DFT results

| compound | case | functional | remark | ground-state partial charge on C from Bader analysis [e] | Bader charge of C with the core hole (hole charge included) [e] | screening electrons gained by the adsorbate with the core hole (Bader count, which overstates charge transfer) |
|---|---|---|---|---|---|---|
| Mo(110), with half a layer of O in threefold hollows (2×1) | C atom (bonded to 2 H and C, and to 3 Mo of the surface) of intact adsorbed C2H4, coverage 0.89 per nm² | r2SCAN on r2SCAN+rVV10 geometries | a bond of the surface opens | -0.45 | -1.23 | 0.70 |